First-principles data

compound & case & theory & remark & F 1s core-level shift (CLS) from the line of F bound to W in gas-phase WF$_{6}$ [eV] \\
\hline
bare MgO(100) & F atom (in F5W; bonded to W; one of 2 alike) of the adsorbed product of the step WF6 → WF5* + F*, coverage 0.71 per nm² & HSE06 ΔSCF on r2SCAN+rVV10 geometries & not checked against measurements; the product may have lower forms & -4.59 \\